First-principles data

Ga₂PtRh₂ (P3̄m1) was studied in r2SCAN meta-GGA, where its resistivity–mean free path product along the worst axis equals 11.4 ×10⁻¹⁶ Ω m². AlK₂RbF₆ (P2₁/c) was studied in r2SCAN meta-GGA, where its E_above_hull equals 32 meV per atom, its crystal binding energy relative to isolated atoms equals 4.54 eV per atom and its D_calc equals 3.09 g/cm3. Within r²SCAN+U, Ti₄O₇ (P1) is found to have a stiffness coefficient c24 of -7.4 GPa, a stiffness coefficient c25 of -9.6 GPa, a stiffness coefficient c26 of -2.6 GPa, a stiffness coefficient c34 of 15.5 GPa, a stiffness coefficient c35 of 2.3 GPa and a stiffness coefficient c36 of 10.7 GPa. Cu₂Ni₂Co (P3̄m1) was studied in r2SCAN meta-GGA, where its bulk elastic modulus equals 196 GPa. In the lab, Al12CaO19 (hibonite, P63/mmc) shows a formation enthalpy of -10700 kJ/mol, or -3.4669 eV/atom (298 K). Within r2SCAN meta-GGA, Al₁₂CaO₁₉ (P6₃mc) is found to have an enthalpy of formation of -3.31 eV per atom. Within r2SCAN meta-GGA, Ru₂Y₂O₇ (Fd3̄m) is found to have a ΔE to next VB (same spin) of 0.00 eV. Within r2SCAN meta-GGA, Al₃Pd₂La (P6/mmm) is found to have an average Bader charge of La of 1.49 e, an average Bader charge of Pd of -1.98 e and an average Bader charge of Al of 0.82 e. Au₃Ba₂Ge₅ (Ibam) was studied in r2SCAN meta-GGA, where its average Bader charge of Ba equals 1.31 e, its average Bader charge of Au equals -0.80 e and its average Bader charge of Ge equals -0.04 e. Within HSE06 hybrid DFT, AlNaH₃ (Imm2) is found to have a calculated VBM–CBM gap of 3.17 eV. TaNb2Si2 (P4/mbm) was studied in r2SCAN meta-GGA, where its DOS at E_F equals 0.59 per eV per atom. Within r2SCAN meta-GGA, NaFrH₂ (P4/nmm) is found to have a nearest-neighbour Na–H distance of 2.26 Å and a nearest-neighbour Fr–H distance of 3.18 Å. Within HSE06 hybrid DFT, Cr₅O₁₂ (Pbcn) is found to have a calculated direct gap E_g^dir of 3.10 eV.